Simulation summary

formula  space group  case  theory  remark  static dielectric constant  measured
trigonal CsMgSbBr₆  No. 149  -  DFT-PBEsol  -  9  -
rhombohedral Zn₅Se₂Te₃  No. 160  -  DFT-PBEsol  doubtful  11  -
rock-salt CaO  Fm-3m  at 12 GPa  DFT (LDA)  -  13  CaO (Fm-3m) at ambient pressure: static permittivity 11.8 (283 K, at 2 MHz)
MgCdSeS  Pc  -  DFT-PBEsol  -  10  -
tetragonal Rb₄SSe  No. 123  -  DFT-PBEsol  -  6  -
cubic C  No. 227  +2.4% [111] uniaxial strain, lateral dimensions fixed  r2SCAN+D4  -  6  unstrained C (diamond, Fd-3m): static permittivity 5.7 (dc)
rhombohedral Sc₂ZnO₄  No. 160  -  r2SCAN+D3(BJ)-ATM  -  19  -
cubic CaZn₃O₄  No. 215  -  DFT-PBEsol  -  9  -